First-principles data

When the reaction MoH(C5H5)2* + H2 → MoH2(C5H5)* + CpH on β-Si3N4(0001) with 6.0 OH and 6.0 NH per nm², carrying the product of O-H* + MoCp2H2 → O-MoH(C5H5)2* + H2 (1.50 nm² cell) is calculated with rev-vdW-DF2//r2SCAN+rVV10 (remark: not checked against measurements; the gaseous product is hardly bound there; the slab has a lower form), the ΔEr for forming the adsorbed products from the non-interacting reactants is 1.95 eV.

When the reaction O-[C3H9Si]* + NiCp2 → O-Ni(C5H5)* + [C3H9Si]C5H5 (NiCp2 = bis(cyclopentadienyl)nickel) at a full inhibitor layer of (dimethylamino)trimethylsilane (bound by SiMe3(NMe2) + H* → SiC3H9* + C2H7N; 2.8 per nm²), less one molecule per cell, on amorphous SiO2 with 4.1 OH per 100 Å² of surface (1.45 nm² cell, gas at 10 Pa) is calculated with transition-state theory on ωB97M-V//r2SCAN+rVV10 (remark: not checked against measurements; a higher saddle may lie on the way; an unconfirmed saddle; one patch of a glass that a learned potential made; the slab has a lower form; with estimated vibrations), the log10 of the surface reaction rate constant relative to the adsorbed state, k in s⁻¹, T = 250 °C is -20.6.

We ran rev-vdW-DF2//r2SCAN+rVV10 on the reaction SiH3(NSi2H6) → SiH3* + NSi2H6* at a full inhibitor layer of aniline (bound by aniline → C6H6N* + ½ H2; 2.7 per nm²) on clean tungsten (110) surface (1.48 nm² cell) (remark: not checked against measurements; other bonds change too) and found that its ΔEr for forming the adsorbed products from the non-interacting reactants is -1.18 eV.

When the reaction Si(OH)(OtBu)3 → Si(OH)(OtBu)2* + OtBu* (Si(OH)(OtBu)3 = tris(tert-butoxy)(hydroxy)silane) at a full inhibitor layer of butanethiol (bound by BuSH → C4H9S* + ½ H2; 5.9 per nm²), less one molecule per cell, on clean molybdenum (110) surface (1.54 nm² cell, gas at 10 Pa) is calculated with transition-state theory on rev-vdW-DF2//r2SCAN+rVV10 (remark: not checked against measurements; a structure isn't fully relaxed; a surface atom is drawn up, over an unknown barrier; from a constrained structure, not a true saddle; the final products' energy is unknown; the inhibitors move aside, over an unknown barrier; with estimated vibrations), the base-10 logarithm of the per-site net rate in s⁻¹ at 150 °C, assuming no competing reactions is -98.2, the base-10 logarithm of the per-site net rate in s⁻¹ at 250 °C, assuming no competing reactions is -80.2 and the base-10 logarithm of the per-site net rate in s⁻¹ at 350 °C, assuming no competing reactions is -67.9.

We ran r2SCAN+rVV10 on the reaction [C6H6N]* + MoCl5 → Cl* + [C6H6N]MoCl4* at a full inhibitor layer of aniline (bound by aniline → C6H6N* + ½ H2; 3.9 per nm²) on clean copper (100) surface (1.01 nm² cell) and found that its reacting Mo-N distance at the transition state is 2.09 Å, its reacting Mo-Cl distance at the transition state is 3.30 Å and its reacting Cl-Cu distance at the transition state is 2.22 Å.

We ran transition-state theory on ωB97M-V//r2SCAN+rVV10 on the reaction O-H* + HfCl4 → O-HfCl3* + HCl at a full inhibitor layer of dichlorodimethylsilane (bound by SiMe2Cl2 + H* → SiC2H6Cl* + HCl; 3.3 per nm²) on amorphous HfO2 with 6.7 OH per 100 Å² of surface (1.19 nm² cell, gas at 10 Pa) (remark: not checked against measurements; one patch of a glass that a learned potential made; with estimated vibrations) and found that its activation energy for reaction out of the adsorbed state from the Arrhenius equation at 250 °C is 1.98 eV, its log10 of the surface reaction rate constant relative to the adsorbed state, k in s⁻¹, T = 250 °C is -5.9, its log10 of the reverse rate constant in s⁻¹ at 250 °C is -1.4, its Arrhenius activation energy for desorption of the gaseous product at 250 °C is 0.17 eV, its lg(k_des/s⁻¹) for gaseous product desorption, T = 250 °C is 12.6 and its log10 of the reaction probability at 250 °C is -16.5.

When the reaction O-H* + Ru(C6H6)(chd) → O-Ru(C6H6)(chd·H)* (Ru(C6H6)(chd) = (benzene)(1,3-cyclohexadiene)ruthenium) on amorphous Al2O3 with 7.2 OH per nm² (1.11 nm² cell, gas at 10 Pa) is calculated with transition-state theory on optB88-vdW//r2SCAN+rVV10 (remark: r2SCAN+rVV10 missed its lab check on sticking probabilities; a lower path may exist; one patch of a glass that a learned potential made; other bonds change too; the slab has a lower form), the log10 of the reverse rate constant in s⁻¹ at 250 °C is 3.0.

We ran r2SCAN+rVV10 on tricarbonyl(trimethylenemethane)ruthenium adsorbed on a full inhibitor layer of acetone (bound by acetone → C3H5O* + ½ H2; 4.4 per nm²), less one molecule per cell, on clean ruthenium (0001) surface (1.57 nm² cell) (remark: not checked against measurements; it binds more strongly between the inhibitors) and found that its molecular E_ads, negative for exothermic adsorption is -0.68 eV.